Computed values

When Ni9GeSb2 in P4/mmm is calculated with rMS-RPBEl (remark: doubtful: it includes the strain energy of another functional's geometry), the E_f is -0.22 eV per atom.
When TiVN in P3m1 is calculated with DFT (r2SCAN), the density of states N(E) averaged over approximately E_F ± 0.4 eV is 0.442 states/eV per atom.
When Mo substituting for Ti in Hf2TiInN in P4/mmm (1 in 6) is calculated with DFT (r2SCAN), the computed energy separation between the highest filled and lowest empty states is 0.000 eV.
We ran DFT (r2SCAN) on the (110) surface plane of ScZrRu2 in Fm-3m (6.8-Å-thick slab) and found that its E_vac − E_F is 4.33 eV.
We ran hybrid DFT (HSE06) on a neutral W monovacancy (V_{W}) in WMo3 in Pm-3n (tungsten-rich, 32 atoms/cell) (remark: doubtful: it includes the strain energy of another functional's geometry) and found that its energy of formation is 3.90 eV.
We ran hybrid DFT (HSE06) on a neutral H interstitial in ZrTa2AlC2 in P63/mmc (48-atom cell) (remark: doubtful: the average over energy may be far from the value at the Fermi level itself, and can even change the other way) and found that its density of states N(E) averaged over approximately E_F ± 0.4 eV is 0.231 states/eV per atom.
We ran hybrid DFT (HSE06) on S substituting for N (S_{N}) in Ti3Ga2N in P4132 (site fraction 1/4) and found that its ΔE_sub is 0.49 eV.
When the (010) surface plane of ZrTe2 in C2/m (3.9-Å-thick slab) is calculated with r²SCAN+SOC, the E_vac − E_VBM is 5.16 eV.
We ran r²SCAN+D3(BJ) on a nanosheet of Ga2S2Te in R-3m (2L) and found that its energy of cleavage is 0.34 J m⁻².
We ran PET-MAD-S 1.6 (machine-learned potential) on Ti2Pt2In in P4/mbm and found that its bulk modulus is 146 GPa.
We ran DFT (r2SCAN) on a neutral Bi antisite on the Ga site (Bi_{Ga}) (12-fold site) in Sr5Ga5Bi in P-6m2 (supercell size: 33 atoms) and found that its density of states N(E) averaged over approximately E_F ± 0.4 eV is 0.359 states/eV per atom.
When a neutral B interstitial in Co3Pd in P4/mmm (32-atom cell, Pd-rich) is calculated with r²SCAN+rVV10, the energy of formation is 0.65 eV.
We ran r²SCAN-L on W8Mo in I4/mmm and found that its density of states N(E) averaged over approximately E_F ± 0.4 eV is 0.502 states/eV per atom.
When Mg2Zn4S5Se in P1 is calculated with DFT (r2SCAN), the average volume per atom is 21.1 A^3/atom.
When Li2MgZrSe3S in Pm is calculated with hybrid DFT (HSE06), the CBM effective mass is 0.39 m_0.
We ran DFT (r2SCAN) on SrPuO4 in R-3m (remark: doubtful: the cells may be in different spin or electronic states, so their differences needn't come from the stated change) and found that its density of states N(E) averaged over approximately E_F ± 0.4 eV is 0.294 states/eV per atom and its highest spin magnetic moment among all atomic sites is 2.237 Bohr magnetons.
We ran DFT (r2SCAN) on a neutral Mg monovacancy (V_{Mg}) in Mg2La3In4 in C2/m (supercell size: 36 atoms) and found that its mean radial displacement of the defect's first coordination shell (positive outward) is -0.067 Å and its largest host-atom relaxation distance is 0.683 Å.
We ran PET-MAD-S 1.6 (machine-learned potential) on Cd4ZnS3Se2 in Cm (remark: without LO-TO splitting) and found that its top zone-centre optical mode is 304 cm-1.
When Zr substituting for Ti (Zr_{Ti}) (site 2 of 3) in Ti7VC4 in R3m (14.3% Zr-doped) is calculated with DFT (r2SCAN), the lattice parameter along the a axis is 6.140 Å, the unit-cell edge length c is 14.99 Å, the mean distance between the dopant and its 3 nearest neighbours is 2.259 Å and the change in cell volume per atom is 4.269 %.
When a nanosheet of SnZnTe2 in P63mc (layer number N = 1) is calculated with TM (remark: doubtful), the electron affinity (EA) is 4.68 eV.
We ran DFT (r2SCAN) on the (11-20) surface plane of NiAuSnSb in P3m1 (8.2-Å-thick slab) and found that its mean nearest-neighbour (NN) spacing is 2.572 Å, its geometric slab thickness excluding atomic radii is 6.324 Å and its shortest interatomic distance is 2.492 Å.
We ran rVV10 on FeNb2Te3S3 in Cm (remark: doubtful: the cell and its end members may not have kept one structure) and found that its energy relative to the composition-weighted average of FeNb2S6 and FeNb2Te6 in their C2/m forms is -4.533 meV atom⁻¹.
When AlGa2Si3P3 in Cm is calculated with hybrid DFT (HSE06), the average volume per atom is 20.4 A^3/atom.
We ran hybrid DFT (HSE06) on the (100) surface of HfNbPd in P4/nmm (6.8 Å film) and found that its density of states N(E) averaged over approximately E_F ± 0.2 eV is 0.707 states/eV per atom.
When a (110) film of Sr2AuBi (about 8 Å thick, with Sb for the outermost Bi) is calculated with hybrid DFT (HSE06), the computed min. direct gap is 0.443 eV.
We ran DFT (r2SCAN) on the (100) surface plane of Ca2SnO4 in Pbam (5.7-Å-thick slab) and found that its computed electronic band gap is 2.00 eV. Experiment gives bulk Ca2SnO4 (Pbam) a band gap of 5.05 eV.
We ran TASK on the (100) surface plane of PtNi2Ga in I-4m2 (5.6-Å-thick slab) and found that its density of states N(E) averaged over approximately E_F ± 0.2 eV is 1.163 states/eV per atom.
We ran optB88-vdW on N substituting for C (N_{C}) (site 1 of 4) in Si8C7Ge in Amm2 (site fraction 1/14) (remark: doubtful: it includes the strain energy of another functional's geometry) and found that its ΔE_sub is -0.61 eV.
We ran DFT (r2SCAN) on Ga4Sb3As in Cm and found that its ρ_calc is 5.472 g/cm³, its mean nearest-neighbour (NN) spacing is 2.562 Å, its lattice parameter along the a axis is 15.81 Å, its unit-cell parameter b is 4.244 Å, its unit-cell edge length c is 7.346 Å and its angle β between the conventional lattice vectors a and c is 117.7 degrees.
When the (100) surface plane of BaMgS2 in Pnma (10.7-Å-thick slab) is calculated with hybrid DFT (HSE06), the E_vac − E_VBM is 5.75 eV.
We ran DFT (r2SCAN) on the (110) surface of InNiBi in F-43m (11.2 Å film) and found that its density of states N(E) averaged over approximately E_F ± 0.2 eV is 0.428 states/eV per atom.
When a neutral native Na interstitial (Na_{i}) in Na2ZrF6 in P-31m (supercell size: 27 atoms) is calculated with DFT-PBEsol, the net μ_spin per cell is 1 Bohr magnetons and the highest spin magnetic moment among all atomic sites is 0.167 Bohr magnetons.